{"compound": "Cs₄CaMn₃Cl₁₂ (cesium calcium manganese chloride)", "space_group": "Im-3m", "method": "r2SCAN+U+rVV10 shifted to the HSE06 gap", "threshold energy for direct absorption of 10 per micrometer [eV]": 5.93, "direct absorption coefficient at 589 nm [per μm]": 0.00, "limiting efficiency of a 0.5-micrometre-thick solar cell based on the direct absorption spectrum [%]": 0.0}
{"compound": "Ra₂YbTaO₆ (radium ytterbium tantalum oxide)", "space_group": "Fm-3m", "method": "r2SCAN shifted to the HSE06 gap", "threshold energy for direct absorption of 10 per micrometer [eV]": 4.87, "direct absorption coefficient at 589 nm [per μm]": 0.00, "limiting efficiency of a 0.5-micrometre-thick solar cell based on the direct absorption spectrum [%]": 0.0}
{"compound": "Tl₄CdU₃O₁₂ (thallium cadmium uranium oxide)", "space_group": "Im-3m", "method": "r2SCAN shifted to the HSE06 gap", "threshold energy for direct absorption of 10 per micrometer [eV]": 3.61, "direct absorption coefficient at 589 nm [per μm]": 0.00, "limiting efficiency of a 0.5-micrometre-thick solar cell based on the direct absorption spectrum [%]": 1.9}
{"compound": "CaCu3Sn4O12", "space_group": "Im-3", "method": "r2SCAN shifted to the HSE06 gap", "threshold energy for direct absorption of 10 per micrometer [eV]": 4.27, "direct absorption coefficient at 589 nm [per μm]": 0.00, "limiting efficiency of a 0.5-micrometre-thick solar cell based on the direct absorption spectrum [%]": 0.7}
{"compound": "BaSrYSbO₆", "space_group": "F-43m", "method": "r2SCAN shifted to the HSE06 gap", "threshold energy for direct absorption of 10 per micrometer [eV]": 6.91, "direct absorption coefficient at 589 nm [per μm]": 0.00, "limiting efficiency of a 0.5-micrometre-thick solar cell based on the direct absorption spectrum [%]": 0.0}
{"compound": "Ag₃Br₂Cl₃", "space_group": "Cm", "method": "r2SCAN+rVV10 shifted to the HSE06 gap", "threshold energy for direct absorption of 10 per micrometer [eV]": 0.49, "direct absorption coefficient at 589 nm [per μm]": 32, "limiting efficiency of a 0.5-micrometre-thick solar cell based on the direct absorption spectrum [%]": 8.9}
{"compound": "BaPdO(AsO₄)", "space_group": "C2/c", "method": "r2SCAN shifted to the HSE06 gap", "threshold energy for direct absorption of 10 per micrometer [eV]": 1.49, "limiting efficiency of a 0.5-micrometre-thick solar cell based on the direct absorption spectrum [%]": 32.2}
{"compound": "Cs₂KAmCl₆ (cesium potassium americium chloride)", "space_group": "Fm-3m", "method": "r2SCAN+rVV10 shifted to the HSE06 gap", "threshold energy for direct absorption of 10 per micrometer [eV]": 6.49, "direct absorption coefficient at 589 nm [per μm]": 0.00, "limiting efficiency of a 0.5-micrometre-thick solar cell based on the direct absorption spectrum [%]": 0.7}
{"compound": "rock-salt LiCl", "method": "r2SCAN shifted to the HSE06 gap", "threshold energy for direct absorption of 10 per micrometer [eV]": 8.30, "direct absorption coefficient at 589 nm [per μm]": 0.00, "limiting efficiency of a 0.5-micrometre-thick solar cell based on the direct absorption spectrum [%]": 0.0}
{"compound": "Rb₂TcCl₆ (rubidium technetium chloride)", "space_group": "Fm-3m", "method": "r2SCAN+rVV10 shifted to the HSE06 gap", "threshold energy for direct absorption of 10 per micrometer [eV]": 3.54, "direct absorption coefficient at 589 nm [per μm]": 0.00, "limiting efficiency of a 0.5-micrometre-thick solar cell based on the direct absorption spectrum [%]": 0.9}
{"compound": "Rb₂MgGeBr₆", "space_group": "Fm-3m", "method": "r2SCAN+rVV10 shifted to the HSE06 gap", "threshold energy for direct absorption of 10 per micrometer [eV]": 3.68, "direct absorption coefficient at 589 nm [per μm]": 0.00, "limiting efficiency of a 0.5-micrometre-thick solar cell based on the direct absorption spectrum [%]": 0.8}
{"compound": "Cs2KCrH6", "space_group": "Fm-3m", "method": "r2SCAN shifted to the HSE06 gap", "threshold energy for direct absorption of 10 per micrometer [eV]": 5.68, "direct absorption coefficient at 589 nm [per μm]": 0.00, "limiting efficiency of a 0.5-micrometre-thick solar cell based on the direct absorption spectrum [%]": 0.0}
{"compound": "Tm₂Ti₂O₇ (thulium titanium oxide)", "space_group": "Fd-3m", "method": "r2SCAN shifted to the HSE06 gap", "threshold energy for direct absorption of 10 per micrometer [eV]": 4.72, "direct absorption coefficient at 589 nm [per μm]": 0.00, "limiting efficiency of a 0.5-micrometre-thick solar cell based on the direct absorption spectrum [%]": 0.0}
{"compound": "Cs₂RbPuF₆ (cesium rubidium plutonium fluoride)", "space_group": "Fm-3m", "method": "r2SCAN shifted to the HSE06 gap", "threshold energy for direct absorption of 10 per micrometer [eV]": 5.59, "direct absorption coefficient at 589 nm [per μm]": 0.00, "limiting efficiency of a 0.5-micrometre-thick solar cell based on the direct absorption spectrum [%]": 0.1}
{"compound": "CsBe₂H₅ (cesium beryllium hydride)", "space_group": "P4₁32", "method": "r2SCAN shifted to the HSE06 gap", "threshold energy for direct absorption of 10 per micrometer [eV]": 6.64, "direct absorption coefficient at 589 nm [per μm]": 0.00, "limiting efficiency of a 0.5-micrometre-thick solar cell based on the direct absorption spectrum [%]": 0.0}
{"compound": "Ba2CePtO6", "space_group": "Fm-3m", "method": "r2SCAN shifted to the HSE06 gap", "threshold energy for direct absorption of 10 per micrometer [eV]": 3.51, "direct absorption coefficient at 589 nm [per μm]": 0.00, "limiting efficiency of a 0.5-micrometre-thick solar cell based on the direct absorption spectrum [%]": 1.9}
{"compound": "Rb₂ZnSnF₆ (rubidium zinc tin fluoride)", "space_group": "Fm-3m", "method": "r2SCAN shifted to the HSE06 gap", "threshold energy for direct absorption of 10 per micrometer [eV]": 5.11, "direct absorption coefficient at 589 nm [per μm]": 0.00, "limiting efficiency of a 0.5-micrometre-thick solar cell based on the direct absorption spectrum [%]": 0.0}
{"compound": "spinel MgIn₂O₄", "method": "r2SCAN shifted to the HSE06 gap", "threshold energy for direct absorption of 10 per micrometer [eV]": 4.71, "direct absorption coefficient at 589 nm [per μm]": 0.00, "limiting efficiency of a 0.5-micrometre-thick solar cell based on the direct absorption spectrum [%]": 0.1}
{"compound": "CoAl₂O₄ (cobalt aluminum oxide)", "space_group": "Fd-3m", "method": "r2SCAN+U shifted to the HSE06 gap", "threshold energy for direct absorption of 10 per micrometer [eV]": 5.56, "direct absorption coefficient at 589 nm [per μm]": 0.00, "limiting efficiency of a 0.5-micrometre-thick solar cell based on the direct absorption spectrum [%]": 0.0}
{"compound": "SrCaFeNbO₆", "space_group": "F-43m", "method": "r2SCAN+U shifted to the HSE06 gap", "threshold energy for direct absorption of 10 per micrometer [eV]": 4.47, "direct absorption coefficient at 589 nm [per μm]": 0.00, "limiting efficiency of a 0.5-micrometre-thick solar cell based on the direct absorption spectrum [%]": 0.8}
{"compound": "Dy₂(CO₃)₃", "space_group": "I2₁3", "method": "r2SCAN shifted to the HSE06 gap", "threshold energy for direct absorption of 10 per micrometer [eV]": 8.07, "direct absorption coefficient at 589 nm [per μm]": 0.00, "limiting efficiency of a 0.5-micrometre-thick solar cell based on the direct absorption spectrum [%]": 0.0}
{"compound": "K₄CaZn₃F₁₂ (potassium calcium zinc fluoride)", "space_group": "Im-3m", "method": "r2SCAN shifted to the HSE06 gap", "threshold energy for direct absorption of 10 per micrometer [eV]": 8.74, "direct absorption coefficient at 589 nm [per μm]": 0.00, "limiting efficiency of a 0.5-micrometre-thick solar cell based on the direct absorption spectrum [%]": 0.0}
{"compound": "Sr₂InTaO₆ (strontium indium tantalum oxide)", "space_group": "Fm-3m", "method": "r2SCAN shifted to the HSE06 gap", "threshold energy for direct absorption of 10 per micrometer [eV]": 6.30, "direct absorption coefficient at 589 nm [per μm]": 0.00, "limiting efficiency of a 0.5-micrometre-thick solar cell based on the direct absorption spectrum [%]": 0.0}
{"compound": "Ca₃PCl₃", "space_group": "Pm-3m", "method": "r2SCAN+rVV10 shifted to the HSE06 gap", "threshold energy for direct absorption of 10 per micrometer [eV]": 3.11, "direct absorption coefficient at 589 nm [per μm]": 0.00, "limiting efficiency of a 0.5-micrometre-thick solar cell based on the direct absorption spectrum [%]": 7.8}